{"formula": "triclinic Mn3O5", "sg": "P-1, No. 2", "xc": "PET-OMat, Reuss's bound at 300 K, on a structure that the potential relaxed and DFT didn't", "Reuss-averaged bulk modulus BR at 300 K (ML potential) [GPa]": 101.6}
{"formula": "MnSiF6", "sg": "P312", "xc": "PET-OMat, Reuss's bound at 300 K (on a structure that the potential relaxed and DFT didn't)", "Reuss-averaged bulk modulus BR at 300 K (ML potential) [GPa]": 56}